Calculated properties

- PtPdTe2SeS in Pm, 1 + 1 superlattice: r²SCAN (remark: doubtful: it includes the strain energy of another functional's geometry) E_form -0.34 eV per atom
- tungsten chromium molybdenum nitride W2CrMoN4 in #164, superlattice with 1/1 periodicity: PBEsol (remark: doubtful) E_form -0.58 eV per atom
- Mg2Cu2SnSb in P-4m2, 1 + 1 superlattice: PBEsol E_form -0.25 eV per atom
- vacancy-ordered double perovskite Cs2WCl6: MACE-MPA-0 (machine-learned potential) E_form -1.56 eV per atom [experiment: formation enthalpy = -1446 kJ/mol (298 K, combustion calorimetry)]
- Cd4SSeTe2 in #6: MACE-MPA-0 (machine-learned potential) E_form -0.55 eV per atom
- HfTiTaNbN4 in #3, superlattice with 2/2 periodicity: PBEsol E_form -1.57 eV per atom
- In2AlPSb2 in #119: PET-MAD-S 1.6 (machine-learned potential) E_form -0.26 eV per atom
- mercury zinc selenide HgZnSe2 in #160: MS2 (remark: doubtful: it includes the strain energy of another functional's geometry) E_form -0.39 eV per atom
- TaNbAsP in Pmm2, 2 + 2 superlattice: PBEsol E_form -0.86 eV per atom
- AgCuIn2Se4 in I-4: LDA E_form -0.38 eV per atom
- bismuth selenide Bi2Se3, nanosheet: r2SCAN+rVV10 (remark: doubtful: it includes the strain energy of another functional's geometry) E_form -0.39 eV per atom
- Ga2NAs in #156: PBEsol E_form -0.11 eV per atom
- cubic Laves phase MgZn2: PBE E_form -0.13 eV per atom [experiment: MgZn2 (ε): formation enthalpy = -32.7 kJ/mol]
- W2SSe3 in #164: rVV10 E_form -0.56 eV per atom
- indium aluminum nitride InAlN2 in #156: PW91 E_form -0.73 eV per atom
- gallium aluminum indium antimonide Ga2AlInSb4 in #25, superlattice with 1/1 periodicity: SevenNet-0 (machine-learned potential) E_form -0.14 eV per atom
- In2Ga2Sb3P in #111, superlattice with 2/2 periodicity: LDA E_form -0.10 eV per atom
- Fe2Co3Pt3 intermetallic in #115: r²SCAN (remark: doubtful: it includes the strain energy of another functional's geometry) E_form -0.21 eV per atom
- Pd2SiGe in P21/c, 2 + 2 superlattice: PET-OMat-S (machine-learned potential) E_form -0.49 eV per atom
- FePdPt2 intermetallic in #123: WC (remark: doubtful: it includes the strain energy of another functional's geometry) E_form -0.18 eV per atom
- BiSbSe2Te, nanosheet: PBEsol+D3(BJ) E_form -0.11 eV per atom
- half-Heusler TiNiSi: PBE E_form -0.75 eV per atom
- WMoSe2S2 in P-6m2, 4 + 4 superlattice: LDA E_form -0.85 eV per atom
- HfSTe, nanosheet: PBE+D3(BJ) E_form -1.13 eV per atom